Q: What does HSE give for IrSr₂H₅ in I4mm?
A: The average volume per atom is 14 Å³/atom.

Q: What does PET-OMAD-S (machine-learned potential) give for ReAlPb in P4/nmm?
A: The heat of formation is 0.3 eV per atom.

Q: What does r²SCAN give for AgPtBa₆ in Amm2 (in the Ca₆PtAg lattice)?
A: The N(E) within ~0.2 eV of EF is 0.948 states/eV per atom.

Task: estimate the GGA-PBEsol result for RuKSe₂ in R3m (remark: without LO-TO splitting).
Answer: ω_max(Γ) 232 cm⁻¹

Task: estimate the HSE result for Ca₂SrF₆ in P3̄1m (-0.8% (0001) biaxial strain).
Answer: a 5.903 angstrom, c 5.082 angstrom, ρ_calc 3.051 g/cm^3, mean NN distance 2.279 angstrom, min. F–1NN distance 2.257 angstrom and longest F bond length in the first coordination shell 2.454 angstrom

Task: estimate the GGA-PBEsol result for SnSi₆C₇ in I4̄m2.
Answer: lowest optical phonon frequency at Γ (imaginary shown as negative) 116.6 cm⁻¹

Task: estimate the r²SCAN result for Zr₂LaBaO₅ in P4/mmm.
Answer: ρ_calc 6.447 g/cm^3, mean NN distance 2.274 angstrom, a 4.198 angstrom, c 7.874 angstrom and mean bond length between the Zr site and its 5 nearest neighbours 2.110 angstrom

Q: What does rev-vdW-DF2 give for Zr2S2SeTe in P3m1?
A: The average volume per atom is 25 Å³/atom.